Simulation summary

compound	symmetry	system	theory	strain energy [meV/atom]	average in-plane normal stress (+ tensile, − compressive) [GPa]
Ni3Ag3Al2	Pmm2	-2% biaxial strain in the (001) plane	PET-OMat-S (machine-learned potential)	5.102	-2.929
CoNiSi2	P4/mmm	-3.6% biaxial strain in the (100) plane, other dimensions held	GFN1-xTB (tight binding)	28.49	-12.44